Simulation summary

With HSE06 with spin-orbit coupling where it matters, averaged at 300 K, over all directions, we obtain for Be2Ge2AsP3 (space group No. 5) a mean hole mass in HSE06 of 0.37 mₑ.

Calculations on BaLaAgTe3 (space group No. 62) with HSE06 with spin-orbit coupling where it matters, averaged at 300 K, over all directions yield a mean hole mass in HSE06 of 0.56 mₑ.